Within DFT-r2SCAN, CoNi₄O₈ in C2/m is found to have a largest atomic spin magnetic moment of 1.486 Bohr magnetons. PdAuO2 in P63/mmc was studied in BLYP, where its DOS within ~0.4 eV of E_F equals 0.575 states/eV per atom. Within DFT-PBEsol, ordered AlP₀.₄Sb₀.₆ in Imm2 is found to have a theoretical minimum direct band gap of 0.345 eV. Cu_Ge in alpha-GeSe (1 in 16) was studied in DFT-HSE06 (remark: doubtful: it includes the strain energy of another functional's geometry), where its ΔE_sub equals 0.59 eV. Bi_Ti in LiNbO3-type O₃TiZn (1 in 8) was studied in DFT-r2SCAN, where its ΔE_sub equals 7.86 eV. Within DFT-r2SCAN, Cr_Co (q = 0) (site 4 of 4) in Co₈CrHf₃ in R3m (36-atom cell, from the pure elements) is found to have a formation enthalpy of 0.88 eV. Within DFT-r2SCAN, Pb_Ta (site 1 of 3) in C₂TaTi in P4mm (1 in 12) is found to have a DOS within ~0.4 eV of E_F of 0.279 states/eV per atom. Within DFT-PBEsol, Zn substituting for Ni in Nb2PtNi in P4/mmm (1 in 8) is found to have a DOS within ~0.4 eV of E_F of 0.704 states/eV per atom. A (100) film of Fe7Ni3 (about 13 Å thick ({110} on the underlying cubic axes), with Co for the outermost Fe) was studied in DFT-PBEsol, where its work function φ equals 4.58 eV. GeO₅Sc₂ in C2/c was studied in DFT-HSE06, where its theoretical VBM–CBM gap equals 6.20 eV. Within rev-vdW-DF2, ordered GaTe₀.₅Se₀.₅ in P2/m is found to have a formation energy of -0.43 eV per atom. Co₂CuNi₄Pt₃ in C2 was studied in PET-OMat-S (machine-learned potential), where its V/N equals 12.5 Å³ per atom. Within MACE-MPA-0 (machine-learned potential), ordered Sc₀.₂In₀.₆Ga₀.₂N in Imm2 is found to have a formation energy of -0.36 eV per atom. Within vdW-DF-cx, Hf₄In₅Sc in P4/mmm is found to have a DOS within ~0.4 eV of E_F of 0.697 states/eV per atom. Within DFT-PBEsol, PoTb in Fm3̄m is found to have a net magnetic moment μ of 2.79 μB/atom. Within HISS, the (100) surface plane of Ge₂Si₃Sn in I4̄m2 (6.0 Å film, hydrogen-capped) is found to have an E_vac − E_VBM of 4.99 eV. Within optB88-vdW, H_N in Ca₄NPd₂ in I4/mmm (1 in 5) (remark: doubtful: it includes the strain energy of another functional's geometry) is found to have a ΔE_sub of 1.00 eV. Within DFT-PBEsol, V_Ge (q = 0) (site 2 of 6) in CGe₆Si₅Sn₂ in P1 (28-atom cell, from the pure elements) is found to have a formation enthalpy of 1.16 eV. Pd₂Yb in Fd3̄m was studied in SCAN, where its DOS within ~0.4 eV of E_F equals 0.497 states/eV per atom. Within DFT (LDA), the (112̄0) surface plane of CaCu₂Si in R3̄m (6.1 Å film) (remark: doubtful: it includes the strain energy of another functional's geometry) is found to have a surface energy of 1.40 J/m². Within BLYP, ordered Ni₂Ge₀.₅Si₀.₅ in Pmn2₁ is found to have a DOS within ~0.4 eV of E_F of 0.430 states/eV per atom. Within r2SCAN+D3(BJ), Y_Mg (q = 0) in Mg₃PtSi₂Y₃ in P6̄2m (27-atom cell, from the pure elements) (remark: doubtful: it includes the strain energy of another functional's geometry) is found to have a formation enthalpy of 0.32 eV. Within r2SCAN+SOC, neutral vanadium on the tungsten site in Cr₂VW in P4/mmm (32-atom cell) is found to have a DOS within ~0.4 eV of E_F of 0.633 states/eV per atom. Ni substituting for B in CuBS2 in I-42d (1 in 10) was studied in AM05 (remark: doubtful: the moment doesn't fit the electron count, so bands are partly filled on this k-mesh), where its net spin magnetization integrated over the cell equals 2.554 Bohr magnetons and its largest atomic spin magnetic moment equals 1.001 Bohr magnetons.